{"compound": "Rb3Mo15Se17", "space_group": "P63/m", "method": "r²SCAN", "net magnetic moment μ [Bohr magnetons per atom]": 0.00}
{"compound": "RhAs2", "space_group": "P21/c", "system": "(100) surface", "method": "r²SCAN", "E_vac − E_VBM [eV]": 5.25}
{"compound": "La2Si3O9", "space_group": "P63/m", "system": "(11-21) surface", "method": "r²SCAN", "E_surf [J/m^2]": 1.01}
{"compound": "Ag2CdSiSe3S", "space_group": "Cm, #8", "system": "nitrogen dopant on a selenium site (NSe)", "method": "the study of a defect (r²SCAN+rVV10, against HSE06's band edges)", "E_form (mid-gap Fermi level, growth conditions favoring the defect) [eV]": 2.58}
{"compound": "SrZn4O5", "space_group": "P3m1, #156", "method": "HSE", "theoretical direct band gap [eV]": 1.53}
{"compound": "Tb2SeS", "space_group": "R-3m, #166", "method": "r²SCAN", "enthalpy of formation [eV/atom]": -2.19}
{"compound": "Ga16Al16BiAs31", "space_group": "Fmm2, #42", "system": "(100) surface", "method": "r²SCAN", "E_surf [J/m^2]": 0.75}
{"compound": "Chinese purple", "space_group": "I4/mmm, #139", "system": "(001) surface", "method": "r²SCAN", "E_vac − E_VBM [eV]": 3.46}
{"compound": "CaAs2P", "space_group": "P-1, #2", "system": "(1-10) surface", "method": "r²SCAN+rVV10", "E_surf [J/m^2]": 0.71}
{"compound": "In5Pb", "space_group": "Cmmm, #65", "method": "r²SCAN", "crystal density [g/cm^3]": 7.95, "E_coh [eV/atom]": 2.46, "density of states at the Fermi level [per eV per atom]": 0.45}
{"compound": "Co2TiSi", "space_group": "Fm-3m, #225", "method": "r²SCAN", "V/N [Å³/atom]": 11.7}
{"compound": "Sb2Se2S", "space_group": "R-3m", "method": "r²SCAN+D4", "V/N [Å³/atom]": 26.4}
{"compound": "TiSi2-type titanium digermanide", "system": "(101) surface", "method": "r²SCAN+rVV10", "work function Φ [eV]": 4.37}
{"compound": "RuZn6", "space_group": "Fm-3m, #225", "system": "(210) surface", "method": "r²SCAN", "E_surf [J/m^2]": 1.36}
{"compound": "Sr2GdMoO6", "space_group": "P21/c, #14", "method": "r²SCAN+U", "shear modulus [GPa]": 66, "Young's modulus [GPa]": 171}
{"compound": "Cu7Al3", "space_group": "C2/m, #12", "method": "r²SCAN", "net magnetic moment μ [Bohr magnetons per atom]": 0.00}
{"compound": "NbWNi6", "space_group": "Pmm2, #25", "system": "(001) surface", "method": "PET-MAD", "adsorption energy of intact H2S from a machine-learned potential, with geometries optimized by the same potential [eV]": -0.95}
{"compound": "Fe5Pt3", "space_group": "Cmmm, #65", "method": "r²SCAN", "surface energy γ of the lowest-energy face in its most stable termination [J/m^2]": 1.92, "work function Φ for the most stable facet and termination [eV]": 4.81}
{"compound": "Er4Sb3", "space_group": "I-43d, #220", "method": "HSE", "remark": "4f levels left out", "theoretical band gap Eg [eV]": 0.00}
{"compound": "CuZnGaSe3", "space_group": "C2221, #20", "method": "r²SCAN+rVV10", "bulk modulus K [GPa]": 71}
{"compound": "Ti2In2N", "space_group": "R-3m, #166", "system": "(0001) surface", "method": "the study of adsorption in BEEF-vdW (on RPBE's structures)", "standard deviation of the oxygen adsorption energy over the BEEF-vdW ensemble [eV]": 0.23}
{"compound": "Zr3SnO8", "space_group": "P-43m, #215", "method": "r²SCAN", "crystal density [g/cm^3]": 6.41, "energy above the convex hull of competing phases [meV/atom]": 48, "E_coh [eV/atom]": 6.81}
{"compound": "CePtSi", "space_group": "I41md, #109", "system": "(110) surface", "method": "r²SCAN", "E_surf [J/m^2]": 1.24}
{"compound": "one-dimensional long-period superstructure PdCu3", "space_group": "P4/mmm, #123", "method": "r²SCAN-L", "crystal density [g/cm^3]": 9.75, "density of states at the Fermi level [per eV per atom]": 0.27}
{"compound": "AsTeSe4", "space_group": "C2/m, #12", "method": "r²SCAN+D4", "crystal density [g/cm^3]": 5.69, "energy above the convex hull of competing phases [meV/atom]": 78, "density of states at the Fermi level [per eV per atom]": 0.46}
{"compound": "rock-salt scandium monoarsenide", "space_group": "Fm-3m, #225", "method": "r²SCAN", "shear modulus [GPa]": 61, "Young's modulus [GPa]": 151}
{"compound": "tellurium pentoxide", "space_group": "P21, #4", "system": "(001) surface", "method": "band alignment in G0W0 (on r²SCAN's bands)", "quasiparticle ionisation energy (IE) from G_0W_0 [eV]": 8.73, "one-shot GW electron affinity at the most stable facet [eV]": 4.80}
{"compound": "Ag2In2SiS6", "space_group": "Cc, #9", "system": "interstitial nitrogen (N_i)", "method": "the study of a defect in DD-RSH-CAM (with r²SCAN's lattice and size correction)", "DD-RSH-CAM donor ionization energy [eV]": 2.07, "defect acceptor ionization energy EA − EV from DD-RSH-CAM [eV]": 1.74, "deepest defect level from the nearest band edge (DD-RSH-CAM) [eV]": 1.04}
{"compound": "Zr3GeO8", "space_group": "I-42m, #121", "method": "GGA-PBEsol", "net magnetic moment μ [Bohr magnetons per atom]": 0.00}
{"compound": "MgCoO2", "space_group": "P21/m, #11", "method": "r²SCAN+U+rVV10", "net magnetic moment μ [Bohr magnetons per atom]": 0.00}
{"compound": "PrRh2Pb", "space_group": "Pmma, #51", "system": "(001) surface", "method": "RPA, on RPBE's structures", "adsorption energy of CO in the random phase approximation [eV]": -0.15}
{"compound": "Mg2ZnTe3", "space_group": "Cc", "system": "(010) surface", "method": "RPBE", "H adsorption energy (RPBE) [eV]": 1.64}